Computed values

wurtzite AlN co-doped with Be (12.5% of cation sites) and Si (12.5% of cation sites), zero external stress, random alloy modelled by one Al$_{36}$Be$_{6}$Si$_{6}$N$_{48}$ SQS, no domain walls / DFT (r2SCAN) (remark: not checked against measurements) / piezoelectric modulus e$_{33}$: 1.18 C/m2 / piezoelectric modulus e$_{31}$: -0.48 C/m2 / piezoelectric modulus e$_{15}$: -0.23 C/m2 / e31,f: -0.80 C/m2